{"compound": "amorphous MoO3 with 4.1 × 10¹⁴ OH/cm² (model of Mo native oxide)", "system": "reaction OH* + BuPO3H2 → O2P(OH)Bu* + H2O (BuPO3H2 = butylphosphonic acid), 1.46 nm² cell", "method": "ωB97M-V//r2SCAN+rVV10", "remark": "not checked against measurements; one patch of a glass that a learned potential made; the path is probably at a poor site", "reaction energy (from the separated reactants to the adsorbed products) [eV]": -1.44, "reaction energy (from the separated reactants to the separated products) [eV]": -0.30, "desorption energy of the gaseous product [eV]": 1.14}